First-principles data

Nb on Hf's site in 1T-HfS2 (P-3m1) was studied in DD-RSH-CAM, where its nearest-neighbor Nb-S distance (charge state +1) equals 2.45 angstrom, its off-center displacement of Nb (charge state +1) equals 0.02 angstrom, its nearest-neighbor Nb-S distance (charge state 0) equals 2.46 angstrom, its off-center displacement of Nb (charge state 0) equals 0.01 angstrom, its nearest-neighbor Nb-S distance (charge state -1) equals 2.52 angstrom and its off-center displacement of Nb (charge state -1) equals 0.00 angstrom.